{"compound": "orthorhombic ordered Rb2Al1.5In1.5", "space_group": "Imm2", "method": "MACE-MPA-0 (machine-learned potential)", "remark": "doubtful: the cell and its end members may not have kept one structure", "ΔH_mix relative to Rb2In3 (I4/mmm) and Rb2Al3 (I4/mmm) [meV/atom]": 45.48}